According to RPBE//rev-vdW-DF2, the reaction Al(CH3CH(CH2)CH3)2(EtCp)* → Al(CH3CH(CH2)CH3)2* + (EtCp)* on Al/Ru-terminated RuAl(110) has an energy of the transition state relative to the gas-phase reactant of -0.40 eV.
According to DFT (r2SCAN), the H interstitial near the interface between HfO2/SiO2 and Si0.75Ge0.25(001) strained to Si (0.6 Å into the amorphous SiO2 from interface 4, the lower (001) face of Si0.75Ge0.25 against SiO2, bonded to 2 Si at charge +1, bonded to 1 Si at charge -1) (remark: one site in one model; the same calculation in HSE06 missed its lab check) has a transition level above valence band of Si0.75Ge0.25 (0/-1) of 0.32 eV.
According to DD-r2SCAN, a complex of Y incorporated on the Hf sublattice and an O monovacancy in monoclinic HfO2 (P21/c, #14) (O sublattice position coordinated by 3 Hf atoms, mean separation 2.08 Å, total spin magnetization 1 μB (charge state 0), 0 μB (charge state -1)) (remark: such values missed their lab check) has an emission width at 0 K (electron capture at charge 0) of 0.47 eV.
According to ωB97X-D3(BJ), the Pt(CH3)2(CO)···HBr precursor complex on the gas-phase oxidative-addition pathway to PtH(CH3)2Br(CO) (singlet spin state) has a Br-H distance (bond that the reaction breaks) of 1.43 Å, a Br-H Mayer bond order (bond that the reaction breaks) of 0.95, a Pt-Br distance (bond that the reaction forms) of 2.60 Å, a Pt-Br Mayer bond order (bond that the reaction forms) of 0.31, a Pt-H distance (bond that the reaction forms) of 3.10 Å and a Pt-H Mayer bond order (bond that the reaction forms) of 0.00.
According to r2SCAN+rVV10, the reaction 1/2 H2(g) → H(surface) on reconstructed clean β-Si3N4(0001) surface after adsorption of 12.0 H/nm² (in-plane supercell area: 1.50 nm2) (remark: not checked against measurements; a rebuilt layer, which a real surface needn't reach; its edge-sharing tetrahedra may be unusually reactive) has a mean reaction energy (from zero up to this coverage) of -1.30 eV and a mean reaction energy (from 9.3 per nm² up to this coverage) of -1.32 eV.
At the HISS level, Mg incorporated on the Cu sublattice in Cu2O (Pn-3m, #224) (spin state with total moment 1 μB for defect charge 0 and 0 μB for defect charge -1, metastable form of the defect at charge -1) (remark: it has rearranged away from the named sites; such values missed their lab check) shows a vertical photoionization energy (electron release from charge -1) of 0.83 eV and a vertical emission energy if radiative (hole capture at charge -1) of 2.03 eV.
According to ωB97X-D3(BJ), the transition state of the gas-phase oxidative addition WCp2 + Cl2 → WCp2Cl2 (singlet path) (remark: spin-contaminated) has a magnitude of the imaginary frequency of 30 cm-1 and a total Hirshfeld charge on the first reactant's atoms of -0.05 e.
According to harmonic transition-state theory on r2SCAN+rVV10//rev-vdW-DF2, the reaction NiCl2* + Si* → NiCl* + SiCl* on Ni-terminated δ-Ni2Si(100) (axes b < a < c) precovered with 13.4 Si per nm² (1.05 nm² cell) (remark: the same calculation in rev-vdW-DF2 missed its lab check on clean surfaces' barriers; the surface itself rearranges; it may split as it lands; the barrier may be too low, as DFT didn't follow the whole path; may be too fast, as any rise to the separated fragments isn't counted) has a log10 of the forward rate constant in s⁻¹ (200 °C, per site at unit coverages) of 8.4, a log10 of the forward rate constant in s⁻¹ (300 °C, per site at unit coverages) of 9.1 and a log10 of the forward rate constant in s⁻¹ (400 °C, per site at unit coverages) of 9.5.
According to r2SCAN on HSE06 geometries, a complex of Fe incorporated on the Ga sublattice and Sn incorporated on the Ga sublattice in wurtzite GaN (P63mc, #186) (charge 0, spin 2, about Cs symmetry, nucleus: N with 2 Ga at 1.92 Å, 1 Sn at 2.00 Å and 1 Fe at 2.10 Å, 2.1 Å from the atom with the most spin) has a quadrupole coupling eQVzz/h of ¹⁴N of -1.57 MHz and a net spin on the atom (in its Voronoi cell) of 0.060 electrons.
At the HSE06 ΔSCF on r2SCAN+rVV10 geometries level, an F atom (bonded to C; one of 2 alike) of intact adsorbed CF2 on clean AlN(10-10) surface (adsorbate coverage of 1.08 per nm²) (remark: not checked against measurements; at best metastable, as a reacted form is lower) shows a core-level F 1s binding-energy shift (relative to F bonded to C in gaseous CF2) of -4.86 eV.
According to binary-encounter-Bethe (BEB) theory on Hartree-Fock orbitals with an ωB97M-V threshold, gaseous SbCl2(NCO) (name: dichloro(isocyanato)antimony) (remark: this method missed its lab check) has a peak total electron-impact ionization cross section of 13.4 Å².
According to hybrid DFT (HSE06), a N monovacancy in BN (F-43m, #216) (net spin moment: 1 μB for charge +2, 0 μB for charge +1) (remark: such values missed their lab check) has a relaxation energy (charge +2, from the geometry of charge +1) of 1.09 eV, a Huang Rhys factor (charge +2, from the geometry of charge +1) of 12, an effective phonon energy (charge +2, along the +2/+1 configuration coordinate) of 86 meV, a relaxation energy (charge +1, from the geometry of charge +2) of 1.03 eV, a Huang Rhys factor (charge +1, from the geometry of charge +2) of 11 and an effective phonon energy (charge +1, along the +2/+1 configuration coordinate) of 86 meV.
At the RPBE//rev-vdW-DF2 level, chd adsorbed on Si/Ti-terminated Ti5Si3(0001) (chd: 1,3-cyclohexadiene) (remark: the same calculation in rev-vdW-DF2 missed its lab check on binding energies; the program warned about an electronic state) shows a harmonic free energy of adsorption at 10 Pa (200 °C) of 0.50 eV, a harmonic free energy of adsorption at 10 Pa (300 °C) of 0.80 eV and a harmonic free energy of adsorption at 10 Pa (400 °C) of 1.09 eV.
At the r2SCAN with semicore states level, a Zn atom (bonded to 4 O at 1.96 to 2.04 Å) (the higher in coupling of 2 such) in gallium zinc oxide (amorphous, 1 Ga per 5 Zn) (defect-free quenched configuration #5) (remark: such values missed their lab check; a learned potential made the glass) shows a quadrupole coupling C_Q of ⁶⁷Zn of 44.4 MHz.
According to DFT (LDA), GdScO3 (perovskite) (+2% biaxial strain in the (110) film plane, Pnma symmetry, pseudocubic axes a ≤ b, one domain, cell shape and volume fixed, 0 K) (remark: not checked against measurements) has a mean static permittivity of 23.8, a static permittivity normal to the film of 23.4, a static permittivity along a of 22.0, a static permittivity along b of 22.0 and a static permittivity along c of 27.4.
At the optB88-vdW//rev-vdW-DF2 level, the reaction Al(CH3)3* → Al(CH3)2* + CH3* on Ru(10-15) precovered with 2.4 Me-amd per nm² (1.69 nm² cell, Me-amd: N,N'-dimethylacetamidinate) (remark: the same calculation in rev-vdW-DF2 missed its lab check on clean surfaces' barriers; the barrier may be far too high, as the path may not begin at the reactant's lowest pose; any barrier to entering the layer is left out) shows an energy of the transition state relative to the gas-phase reactant of -1.34 eV.